DFT results

crystal	space group	functional	net spin moment [μB per atom]
Ti10Si3As3	P-62m, #189	r2SCAN	0.00